First-principles data

Crystal & Theory & Cohesive energy E$_{coh}$ [eV per atom] & experiment \\
\hline
monoclinic tungsten dioxide & DFT (r2SCAN) & 6.64 & cohesive energy = 6.71 eV per atom (heats of formation) \\